formula; system; functional; remark; result
Si(110) with one H bonded to every outermost Si atom; etch step (*Si)(*SiH)2SiBr + Br(g) → (*SiH)2SiBr2 + *Si• (Br• breaking the Si-Si back bond), simulation cell with a 1.25 nm² cross-section parallel to the surface; RPBE//r2SCAN+rVV10; "r2SCAN+rVV10 missed its lab check on barriers; a barrierless path may exist; a lower path may exist; semilocal DFT tends to lower or remove radicals' barriers; the etchant has already bound at the start; the saddle may be that of another motion"; activation barrier from an intermediate 0.31 eV
clean InSb (110); "reaction AsH3(g) → AsH2* + H* (dissociative adsorption; AsH2 goes to the In atom and H to the Sb atom) at two bonded surface atoms (bare In and bare Sb), cell cross-section 1.80 nm² parallel to the surface"; RPBE//r2SCAN+rVV10; r2SCAN+rVV10 missed its lab check on barriers; "activation energy from the adsorbed state 1.12 eV; E_TS relative to separated reactants 1.09 eV; activation energy of the reverse reaction 0.75 eV"
otherwise bare GaN(101̄0) surface with one Si in the nearest same-type top site not bonded to the site; reaction CH3* + H* → CH4(g) (recombinative desorption) at two bonded surface atoms (Ga-CH3 and N-H), cell cross-section 1.32 nm² parallel to the surface; ωB97M-V//r2SCAN+rVV10; r2SCAN+rVV10 missed its lab check on barriers; "E_a 2.60 eV; E_b,rev referenced to the adsorbed products 1.14 eV"
fluorinated (111) facet of bixbyite In₂O₃ carrying 3.4 F per square nanometre; "ligand transfer F* + Al(CH3)3 → CH3* + AlF(CH3)2, which hands CH3 to a top In atom (originally bonded to 3 O and 3 F; already with 2 CH3 in place of as many F; already 2.7 Å from its original site), simulation cell with a 1.78 nm² cross-section parallel to the surface"; r2SCAN+rVV10; "this method missed its lab check on barriers; a higher saddle may lie on the way; the reagent may bind far more strongly at the surface's O"; activation energy from the adsorbed state 0.92 eV